Simulation summary

[DFT (PBE)] Mg2CdN2 in P-3m1, No. 164: volume = 13 Å3/atom
[r²SCAN+D3(BJ)] TaSSe in R3m, No. 160: ⟨vF⟩ = 2.747 10⁵ m/s
[DFT (PBEsol)] GePb4 in R-3m: volume = 37 Å3/atom
[SevenNet-0 (machine-learned potential)] Ag2Se in Cmcm, started as Pnma: shear modulus (VRH average) = 6.93 GPa, VRH-averaged elastic modulus E = 18.93 GPa, ΔE relative to Cmcm = 0.00 meV atom⁻¹, νH = 0.365, isotropic aggregate VP = 2.204 km s⁻¹, polycrystalline transverse sound velocity = 1.015 km s⁻¹
[MACE-MPA-0+D3(BJ) (machine-learned potential)] In4Te2SeS in Pm, No. 6: volume = 32 Å3/atom
[DFT-LDA] ReMoS2Te2 in P-6m2, No. 187 (remark: doubtful: it includes the strain energy of another functional's geometry): heat of formation = -0.3 eV atom⁻¹
[r2SCAN meta-GGA] MnSeO3F in P21/c, No. 14: max. atomic spin moment ms = 3.780 μ_B
[mBJ] SiGe5N8 in Pm, No. 6, uniaxial [001] strain of +1.5%: effective mass of electrons = 0.33 m_0
[LDA (VWN)] Ga3InSeS3 in P3m1, No. 156, uniaxial [0001] strain of -3%: computed electronic band gap = 0.6 eV
[HSE06@PBE] Zn2CdMgTe4 in Cm, No. 8, biaxially strained by +1.5% in the (001) plane: computed electronic band gap = 1.9 eV
[rSCAN] CrTi4N5 in Immm, No. 71: density of electronic states g(E) within roughly 0.2 eV on either side of the Fermi level = 0.374 states/eV per atom, spin polarisation near the Fermi level = -7.05 %, max. atomic spin moment ms = 2.474 μ_B
[PBE+D3(BJ)] BiSbS3 in Cm: S-site bond distance averaged over the first neighbor shell = 2.770 Å